First-principles data

Within r2SCAN, a neutral Nb antisite on the Sc site in ScNb2Rh9 [P4/mmm, tetragonal] (vs. pure elements, 48 atoms/cell) is found to have a formation energy E_f of 0.1 eV. Within PBEsol, neutral interstitial W in VNbW2O10 [P4mm, tetragonal] (vs. pure elements, 28 atoms/cell) (remark: doubtful) is found to have a formation energy E_f of 2.9 eV. Within PBEsol+D3(BJ), neutral interstitial As in B6P5As [Cm, monoclinic] (vs. pure elements, 24 atoms/cell) (remark: doubtful: it includes the strain energy of another functional's geometry) is found to have a formation energy E_f of 8.1 eV. A neutral missing Fe atom (next to 8 Fe) in Fe6Co [R-3m, rhombohedral] (28-atom simulation cell, Co-rich chemical potentials) was studied in PBEsol, where its formation energy E_f equals 2.1 eV. Within r2SCAN, a neutral missing O atom (site 2 of 4) in RbAuS2O8 [P-1, triclinic] (vs. pure elements, 36 atoms/cell) is found to have a formation energy E_f of 1.6 eV. Neutral O at an interstitial site in Pb4SeTe3 [Pmmm, orthorhombic] (vs. pure elements, 32 atoms/cell) was studied in MACE-MPA-0 (machine-learned potential), where its formation energy E_f equals -1.0 eV. Within PET-OMat-S (machine-learned potential), neutral He at an interstitial site in CuSeO4 [C2/c, monoclinic] (vs. pure elements, 36 atoms/cell) is found to have a formation energy E_f of 0.2 eV. A neutral missing Ge atom in Ru4Zn2GaGe [P4/mmm, tetragonal] (vs. pure elements, 32 atoms/cell) was studied in r2SCAN, where its formation energy E_f equals 4.2 eV. Within LDA, a neutral missing Ge atom (site 2 of 3) in SnGe7 [R3, rhombohedral] (32-atom simulation cell, Ge-rich chemical potentials) (remark: doubtful: it includes the strain energy of another functional's geometry) is found to have a formation energy E_f of 1.1 eV. Within r2SCAN+D3(BJ), a neutral missing Ti atom (site 1 of 2) in Ti4V3C2N5 [P-1, triclinic] (vs. pure elements, 28 atoms/cell) is found to have a formation energy E_f of 4.1 eV. A neutral missing N atom in CoCN2 [P6_3/mmc, hexagonal] (vs. pure elements, 32 atoms/cell) was studied in r2SCAN, where its formation energy E_f equals 0.1 eV. Neutral interstitial Al in Al8PAs5Sb2 [Pm, monoclinic] (vs. pure elements, 48 atoms/cell) was studied in PET-OMat-S (machine-learned potential), where its formation energy E_f equals 2.3 eV. Within PBEsol, a neutral In antisite on the S site (4-fold site) in Co4InS8 [F-43m, cubic] (vs. pure elements, 26 atoms/cell) is found to have a formation energy E_f of 1.4 eV. Within OFR2, a neutral missing Cr atom in VWCr2 [Fm-3m, cubic] (vs. pure elements, 32 atoms/cell) is found to have a formation energy E_f of 3.0 eV. Within r2SCAN, a neutral missing Ni atom in TaRh2Ni [P4/mmm, tetragonal] (vs. pure elements, 32 atoms/cell) is found to have a formation energy E_f of 2.2 eV. Within r2SCAN+rVV10, neutral interstitial Te in Nb3WSeTe7 [Cm, monoclinic] (vs. pure elements, 36 atoms/cell) is found to have a formation energy E_f of 2.1 eV. Within HSE06+D3(BJ), a neutral missing S atom (site 6 of 10) in W4MoS10 [R3m, rhombohedral] (vs. pure elements, 45 atoms/cell) (remark: doubtful: it includes the strain energy of another functional's geometry) is found to have a formation energy E_f of 3.8 eV. Within HSE06, a neutral missing Ir atom in IrCuAl6 [P4/mmm, tetragonal] (vs. pure elements, 32 atoms/cell) (remark: doubtful: it includes the strain energy of another functional's geometry) is found to have a formation energy E_f of 2.3 eV. Neutral interstitial Rb in Rb3PtO4 [I4/mmm, tetragonal] (vs. pure elements, 32 atoms/cell) was studied in MACE-MPA-0 (machine-learned potential), where its formation energy E_f equals 0.1 eV. Within r2SCAN+D3(BJ), a neutral Au-on-Ag antisite in Au2AgTe4 [C2/c] (28-atom cell, from the pure elements) (remark: doubtful: it includes the strain energy of another functional's geometry) is found to have a formation energy E_f of -0.1 eV. Within PBEsol, neutral interstitial O in RuIrO4 [Cmmm, orthorhombic] (vs. pure elements, 24 atoms/cell) is found to have a formation energy E_f of 3.4 eV. A neutral missing P atom (next to 7 Co and 2 Nb) in Nb2Co12P7 [P-6, hexagonal] (vs. pure elements, 42 atoms/cell) was studied in HSE06 (remark: doubtful: it includes the strain energy of another functional's geometry), where its formation energy E_f equals 3.0 eV. A neutral missing Te atom (site 3 of 5) in TiPt4Se5Te5 [P3m1, trigonal] (vs. pure elements, 45 atoms/cell) was studied in HSE06+D3(BJ) (remark: doubtful: it includes the strain energy of another functional's geometry), where its formation energy E_f equals 2.2 eV. A neutral Rh vacancy in ScRhIn5 [P4/mmm] (28-atom cell, from the pure elements) was studied in optB88-vdW (remark: doubtful: it includes the strain energy of another functional's geometry), where its formation energy E_f equals 1.1 eV. Within PBEsol, neutral interstitial O in rutile HfO2 (24-atom simulation cell, Hf-rich chemical potentials) is found to have a formation energy E_f of 6.8 eV. A neutral Ge vacancy (next to 1 C) in Ge3SiC [C2/m] (30-atom cell, from the pure elements) was studied in HSE06 (remark: doubtful: it includes the strain energy of another functional's geometry), where its formation energy E_f equals 1.9 eV. Within PBEsol, a neutral H interstitial in monoclinic FeNbO4 [P2/c] (24-atom cell, from the pure elements) is found to have a formation energy E_f of -0.6 eV. Within HSE06, a neutral missing Nb atom (site 3 of 3) in TaNbCN [P3m1, trigonal] (vs. pure elements, 48 atoms/cell) (remark: doubtful: it includes the strain energy of another functional's geometry) is found to have a formation energy E_f of 4.3 eV. A neutral V vacancy (site 1 of 2) in Nb3WV2C6 [Pm] (24-atom cell, from the pure elements) was studied in r2SCAN+SOC (remark: doubtful: it includes the strain energy of another functional's geometry), where its formation energy E_f equals 4.4 eV. Within PET-OMat-S (machine-learned potential), a neutral Ta antisite on the Mo site in TaMoS3Te [Imm2, orthorhombic] (vs. pure elements, 24 atoms/cell) (remark: doubtful: it includes the strain energy of another functional's geometry) is found to have a formation energy E_f of -0.7 eV. Within PBEsol, a neutral missing Ni atom (site 3 of 3) in Y2Ni4ZnAs3 [P-4m2, tetragonal] (vs. pure elements, 30 atoms/cell) is found to have a formation energy E_f of 0.6 eV. A neutral missing Al atom in SrTiPt2Al [I-4m2, tetragonal] (vs. pure elements, 25 atoms/cell) was studied in r2SCAN, where its formation energy E_f equals 2.4 eV.